Simulation summary

## CaGe<sub>3</sub>Mn<sub>3</sub>O<sub>12</sub>Si (R-3, no. 148)
GGA-PBEsol results
remark: not the ground state
G<sub>Hill</sub>: 116.4 GPa
VRH-averaged elastic modulus E: 293.5 GPa
C11: 363.8 GPa
C12: 128.3 GPa
C13: 122.2 GPa
C33: 370.6 GPa

## BiPu<sub>4</sub>Sb<sub>3</sub> (Pm-3m, no. 221)
HSE results
near-Fermi-level density of states (DOS, window half-width ≈ 0.2 eV): 0.488 states/eV per atom
spin polarisation in the vicinity of the Fermi level: 86.87 %
largest atomic spin magnetic moment: 5.094 μ_B

## Ni<sub>3</sub>Ti<sub>5</sub> (P4/mmm, no. 123), +2.4% (001) biaxial strain
MS0 results
computed VBM–CBM gap: 0.00 eV

## Er<sub>2</sub>InPt<sub>2</sub> (P4/mbm, no. 127)
SevenNet-0 (machine-learned potential) results
G<sub>Hill</sub>: 27.00 GPa
VRH-averaged elastic modulus E: 74.43 GPa
C11: 133.4 GPa
C12: 91.81 GPa
C13: 88.27 GPa
C33: 117.9 GPa

## Mg3WPt12 (P4/mmm)
TM results
near-Fermi-level density of states (DOS, window half-width ≈ 0.4 eV): 0.671 states/eV per atom

## AuBr<sub>6</sub>Se<sub>2</sub> (P-1, no. 2)
DFT-LDA results
near-Fermi-level density of states (DOS, window half-width ≈ 0.2 eV): 0.342 states/eV per atom

## ordered HgS<sub>0.25</sub>Te<sub>0.75</sub> (P-43m, no. 215)
GGA-PBEsol results
lowest optical phonon frequency at Γ (imaginary shown as negative): 13.00 cm⁻¹

## Ba<sub>4</sub>Br<sub>4</sub>Si (C2/m, no. 12)
PET-MAD-S 1.6 (machine-learned potential) results
lowest optical phonon frequency at Γ (imaginary shown as negative): 33.98 cm⁻¹

## Al<sub>3</sub>Ga<sub>5</sub>SSe<sub>7</sub> (P3m1, no. 156), P = 1 GPa
mTASK results
harmonic mean of the directional hole effective masses: 1.417 mₑ

## CoCrGaRu (F-43m, no. 216)
GGA-PBEsol results
magnetization M: 0.51 μB/atom

## SrPdP2O6 (R3)
r²SCAN results
enthalpy of formation: -2.07 eV per atom

## Mg<sub>3</sub>PbSe<sub>2</sub>Te<sub>2</sub> (Fmm2, no. 42)
HISS results
V/N: 32.2 Å³/atom